Simulation summary

Within DFT (PBEsol), monoclinic ZrPt5Al (C2/m) is found to have a magnetic moment of 0.00 μB/atom.
Within r2SCAN+rVV10, triclinic CsSe4S5 (P1) is found to have a magnetic moment of 0.00 μB/atom.
tetragonal Sc8RuPd5CuHg (P4/nmm) was studied in DFT (r2SCAN), where its magnetic moment equals 0.05 μB/atom.
TiSi2O6 (C2) was studied in hybrid DFT (HSE06), where its magnetic moment equals 0.00 μB/atom.
Within r2SCAN+U+rVV10, tetragonal Ba3Ti2O7 (I4/mmm) is found to have a magnetic moment of 0.00 μB/atom.
orthorhombic La2Hg5Ga3 (Cmmm) was studied in DFT (r2SCAN), where its magnetic moment equals 0.00 μB/atom.
orthorhombic V2O5 (Pmmn) was studied in hybrid DFT (HSE06), where its magnetic moment equals 0.00 μB/atom.
Within DFT (r2SCAN), monoclinic Na4B2O5 (C2/c) is found to have a magnetic moment of 0.00 μB/atom.
LiAsTeO6 (P-31c) was studied in r2SCAN+rVV10, where its magnetic moment equals 0.00 μB/atom.
hexagonal W3ReN8 (P-6m2) was studied in DFT (r2SCAN), where its magnetic moment equals 0.00 μB/atom.
cubic HeAl16 (Im-3m) was studied in DFT (r2SCAN), where its magnetic moment equals 0.00 μB/atom.
Within DFT (r2SCAN), orthorhombic Sr3LaH9 (Pmma) is found to have a magnetic moment of 0.00 μB/atom.
Within hybrid DFT (HSE06), pre-perovskite PbTiO3 is found to have a magnetic moment of 0.00 μB/atom.
Within DFT (r2SCAN), cubic ReMn7Co16Si8 (Fm-3m) (remark: the magnetic order is undecided) is found to have a magnetic moment of 1.25 μB/atom.
Within DFT (r2SCAN), triclinic CuMgHfNb7O21 (P1) is found to have a magnetic moment of 0.00 μB/atom.
Within DFT (r2SCAN), tetragonal Cu3AuP4N8 (P-4) is found to have a magnetic moment of 0.00 μB/atom.
Within DFT (r2SCAN), Ni2VPb (Cmcm) is found to have a magnetic moment of 0.00 μB/atom.
Within r2SCAN+rVV10, rhombohedral Na2BaTh2N4 (R-3m) is found to have a magnetic moment of 0.00 μB/atom.
rhombohedral TaMoTe2S2 (R-3m) was studied in optB86b-vdW, where its magnetic moment equals 0.00 μB/atom.
monoclinic GaB4As5 (C2) was studied in r2SCAN+rVV10, where its magnetic moment equals 0.00 μB/atom.
cubic LiY6Mg22 (Fm-3m) was studied in DFT (r2SCAN), where its magnetic moment equals 0.00 μB/atom.
Within HSE06+D3, cubic Cs3AsSe3 (P213) is found to have a magnetic moment of 0.00 μB/atom.
LiSrYbAlSbSe2 (R-3m) was studied in DFT (r2SCAN), where its magnetic moment equals 0.00 μB/atom.
Within DFT (r2SCAN), orthorhombic Be9Zn3As4Te6 (C222) is found to have a magnetic moment of 0.00 μB/atom.
Within r2SCAN+U, Sr5Ti7O19 (Pmma) is found to have a magnetic moment of 0.00 μB/atom.
Within DFT (r2SCAN), trigonal LiNb2CO2 (P-3m1) is found to have a magnetic moment of 0.00 μB/atom.
Ba6ZrO8 (Fm-3m) was studied in DFT (r2SCAN), where its magnetic moment equals 0.00 μB/atom.
Within r2SCAN+rVV10, orthorhombic LiZn6AlO8 (Pmn21) is found to have a magnetic moment of 0.00 μB/atom.
NaHgCl3 (Pnma) was studied in r2SCAN+rVV10, where its magnetic moment equals 0.00 μB/atom.
rhombohedral Ca2IrSi (R3m) was studied in r2SCAN+rVV10, where its magnetic moment equals 0.00 μB/atom.
orthorhombic Sm2HfN3 (Fddd) was studied in DFT (r2SCAN) (remark: 4f moments left out), where its magnetic moment equals 0.00 μB/atom.
monoclinic MoOF4 (P21/c) was studied in r2SCAN+rVV10, where its magnetic moment equals 0.00 μB/atom.